{"compound": "MgInCl3", "space_group": "Pm-3m", "system": "neutral Cl-on-In antisite, 40-atom cell, from the pure elements", "method": "PET-OMat-S (machine-learned potential)", "remark": "doubtful: the cell's symmetry or starting geometry may have kept it from a lower structure", "defect formation enthalpy ΔH_f [eV]": 2.92}
{"compound": "orthorhombic Al6CuTi", "space_group": "Cmmm, no. 65", "system": "C_i× center, 32-atom cell, from the pure elements", "method": "r²SCAN", "defect formation enthalpy ΔH_f [eV]": 1.79}
{"compound": "tetragonal Ba2O6RuTi", "space_group": "P4/mmm, no. 123", "system": "Va_O× center (next to 2 Ru), 40-atom cell, from the pure elements", "method": "PBEsol", "remark": "doubtful", "defect formation enthalpy ΔH_f [eV]": 3.60}
{"compound": "CsCdZn3As3", "space_group": "Pmm2", "system": "neutral As vacancy (next to 2 Cd and 6 Zn), 32-atom cell, from the pure elements", "method": "HSE06", "remark": "doubtful: it includes the strain energy of another functional's geometry", "defect formation enthalpy ΔH_f [eV]": 1.56}
{"compound": "CaAg6Al6", "space_group": "C2/m", "system": "neutral Al vacancy (site 2 of 2), 26-atom cell, from the pure elements", "method": "LDA", "remark": "doubtful: it includes the strain energy of another functional's geometry", "defect formation enthalpy ΔH_f [eV]": 0.82}
{"compound": "hexagonal CNNbTi", "space_group": "P-6m2, no. 187", "system": "Va_Nb× center (next to 4 C and 1 N), 36-atom cell, from the pure elements", "method": "MACE-MPA-0 (machine-learned potential)", "defect formation enthalpy ΔH_f [eV]": 4.01}
{"compound": "orthorhombic ordered Ge2.5Si4.5C", "space_group": "Pmm2, no. 25", "system": "Cu_i× center, 32-atom cell, from the pure elements", "method": "PET-OMat-S (machine-learned potential)", "defect formation enthalpy ΔH_f [eV]": 1.56}
{"compound": "monoclinic AcNa2SbTe4", "space_group": "P2/m, no. 10", "system": "Te_i× center, 32-atom cell, from the pure elements", "method": "PET-OMat-S (machine-learned potential)", "defect formation enthalpy ΔH_f [eV]": 0.47}
{"compound": "tetragonal Ge3La2Rh4Si", "space_group": "P-4m2, no. 115", "system": "Va_Ge× center (5-fold site), 30-atom cell, from the pure elements", "method": "PET-OMAD-S (machine-learned potential)", "defect formation enthalpy ΔH_f [eV]": 2.91}
{"compound": "MgZnO2", "space_group": "P-421m", "system": "neutral Mg vacancy (site 2 of 2), 32-atom cell, from the pure elements", "method": "r²SCAN", "defect formation enthalpy ΔH_f [eV]": 8.53}
{"compound": "hexagonal CaPd6Y", "space_group": "P-6m2, no. 187", "system": "Ca_i× center, 24-atom cell, from the pure elements", "method": "PBEsol", "remark": "doubtful: the cell, or its vacuum, may be too small for this result", "defect formation enthalpy ΔH_f [eV]": 3.01}
{"compound": "trigonal Se5TeZn6", "space_group": "P31m, no. 157", "system": "Te_Se× center (site 2 of 2), 36-atom cell, from the pure elements", "method": "PET-OMat-S (machine-learned potential)", "defect formation enthalpy ΔH_f [eV]": 0.65}
{"compound": "trigonal CGa2NSc4", "space_group": "P-3m1, no. 164", "system": "Va_Sc× center (next to 3 C), 32-atom cell, from the pure elements", "method": "SG4", "remark": "doubtful: it includes the strain energy of another functional's geometry", "defect formation enthalpy ΔH_f [eV]": 5.58}
{"compound": "CaTaGe", "space_group": "P4/nmm", "system": "neutral C interstitial, 24-atom cell, from the pure elements", "method": "optB88-vdW", "remark": "doubtful: it includes the strain energy of another functional's geometry", "defect formation enthalpy ΔH_f [eV]": -0.68}
{"compound": "tetragonal GeNi9V2", "space_group": "P4/mmm, no. 123", "system": "Va_Ni× center (site 2 of 4), 48-atom cell, from the pure elements", "method": "r2SCAN+rVV10", "remark": "doubtful: it includes the strain energy of another functional's geometry", "defect formation enthalpy ΔH_f [eV]": 2.07}
{"compound": "triclinic AsIn2N", "space_group": "P1, no. 1", "system": "Va_N× center (site 3 of 3), 24-atom cell, from the pure elements", "method": "vdW-DF2", "remark": "doubtful: it includes the strain energy of another functional's geometry", "defect formation enthalpy ΔH_f [eV]": -0.25}